Computed values

At the r2SCAN+rVV10 on rescaled rev-vdW-DF2 geometries level, interstitial boron just below the aluminum (111) surface (areal boron concentration 2.0 nm⁻², lowest-energy configuration with the atom in the first 2.15 Å below the surface) (remark: the same calculation in rev-vdW-DF2 missed its lab check on pure metals; reference state: a whole plane shifted sideways, so it may depend on the slab's size) shows a ΔE vs. B(ads) of -0.37 eV.